According to r2SCAN+rVV10, monoclinic HfO2, space group P21/c, doped with magnesium (3.12% of cation sites) and containing 1.56% compensating oxygen vacancies (Hf31MgO63 SQS supercell, one configuration, matched to the polar phase's (001) plane at 0% biaxial strain, own lowest-energy orientation) has a mean Mg charge state from Bader partitioning, positive for electron loss of 1.77 e, a mean Hf charge state from Bader partitioning, positive for electron loss of 2.72 e and a mean O charge state from Bader partitioning, positive for electron loss of -1.37 e.